| Compound | Method | Remark | Log10 of the forward rate constant in s⁻¹ (200 °C) | Log10 of the forward rate constant in s⁻¹ (300 °C) | Log10 of the forward rate constant in s⁻¹ (400 °C) | Log10 of the backward rate constant in s⁻¹ (300 °C, per site at unit coverages) |
|---|---|---|---|---|---|---|
| MoI_ads → Mo_ads + I_ads on the (321) surface of molybdenum | harmonic transition-state theory on rev-vdW-DF2 | this method missed its lab check on barriers | 10.2 | 10.6 | 10.8 | 11.2 |
| Ru(CH2CHCH2)(a) → Ru(CH2CCH2)(a) + H(a) on the Ru(0001) facet | harmonic transition-state theory on rev-vdW-DF2 | this method missed its lab check on barriers | 8.0 | 8.7 | 9.2 | 7.1 |